First-principles data

[rev-vdW-DF2] Sc(cyclo[C(CH2)CHCHCHCH])(MeCp) adsorbed on Sc/Si-terminated ScSi(010) (axes c < a < b): net Bader charge on the adsorbate = -0.84 e, work function change on adsorption (one adsorbate per 1.6 nm²) = -0.04 eV
[rev-vdW-DF2] TiCpCl3 adsorbed on Si-terminated C54-TiSi2(111) precovered with 8.8 Si per nm², 1.82 nm² cell (remark: the search may have missed a lower arrangement of the layer): net Bader charge on the adsorbate = -0.10 e, work function change on adsorption = -0.10 eV, highest harmonic wavenumber of the adsorbate = 3160 cm-1
[rev-vdW-DF2] SiCl4 on Me-amd-precovered Co/Si-terminated CoSi(100) (3.2 Me-amd/nm²), 1.56 nm² cell, Me-amd: N,N'-dimethylacetamidinate (remark: the layer has a lower arrangement that the search missed): net Bader charge on the adsorbate = -0.01 e, work function change on adsorption = 0.02 eV, highest harmonic wavenumber of the adsorbate = 590 cm-1
[r²SCAN+rVV10] MgCp2 adsorbed on GaN(0001), with NH2 on three in four of the top Ga atoms and NH3 on the rest, coverage 0.95 per nm², intact (remark: the slab has an unscreened polarization field): net Bader charge on the adsorbate = -0.02 e, vacuum level shift on adsorption = 0.04 eV